Sr2BiFeO6 (P21/c) was studied in r2SCAN+U, where its maximum local magnetic moment equals 3.95 μ_B, its J_s equals 0.00 T and its energy change from FM to the most stable non-FM ordering equals -80 meV per magnetic atom.